Computed values

Within r²SCAN+rVV10, the etch step (*Si)2(*SiI)SiI → the surface without it + SiI2(g) (SiI2 leaving, with its neighbour's I; once the site has reacted with 1 I2) on bare Si(100), with buckled dimers (p(2×2)) (1.18 nm² cell) (remark: it's only for a move to another site; the saddle may be that of another motion) is found to have a ZPE correction to E_a of -0.08 eV.
The etch step (*O)3Si(OH) + H3PO4(g) → (*O)2Si(OH)(OPO(OH)2) + *OH (H3PO4 breaking the Si-O back bond) on OH-functionalized amorphous SiO₂ at 4.1 OH/nm² (at the Si that starts bonded to O at 1.59, O at 1.62, O at 1.64 and O at 1.65 Å, whose 1.65 Å bond breaks, 1.45 nm² cell) was studied in r²SCAN+rVV10 (remark: one patch of a glass that a learned potential made; one site of one small amorphous model; the surface is metastable, as it has a lower form), where its zero-point energy correction to the barrier relative to the adsorbed reactant equals -0.01 eV, its ZPE(TS) − ZPE(separated reactants) equals 0.04 eV, its ZPE correction to E_ads (before reaction) equals 0.05 eV and its ZPE correction to the reaction energy (separated reactants → product) equals 0.03 eV.